At the transition-state theory on ωB97M-V//r2SCAN+rVV10 level, methoxytrimethylsilane adsorbed on methyl-functionalized amorphous SiO2 (model of SiOCH) with 2.8 Si-CH3/nm² and 1.4 OH/nm² (cell footprint 1.45 nm², gas pressure set to 10 Pa) (remark: not checked against measurements; one patch of a glass that a learned potential made; the slab may have a lower form) shows a lg θeq for molecular adsorption at 250 °C, with no reactions considered of -6.1.